Compound & Case & Method & Remark & log10 rate coefficient (s⁻¹, molecule already at the bond, 25 °C) & log10 per-bond rate (s⁻¹, equilibrated with 1 bar of gas, 25 °C) \\
\hline
amorphous SiOₓ with x = 1.5 (modelled as Si44O66) & reaction Si-O + HCl → Si-Cl + H-O of one molecule with one Si-O bond, at one 1.66 Å bond picked for a low transition state, with the attacked Si bonded to 2 O and 2 Si, and the leaving O to 2 Si at an angle of 145° to the bond & transition-state theory on r²SCAN+rVV10 & not checked against measurements; the glass is a bond-switching model; may be several orders of magnitude too high; rough, as the saddle's unstable mode wasn't resolved; no tunnelling or back reaction & 0.2 & -0.4 \\